Simulation summary

According to DFT-r2SCAN, CaNi₅Sb₃ (Cmcm, orthorhombic) has a crystallographic density Dx of 7.45 g/cm^3, an energy above the convex hull of competing phases of 29 meV/atom, a crystal binding energy relative to isolated atoms of 4.00 eV atom⁻¹ and a D(EF) of 0.51 per eV per atom.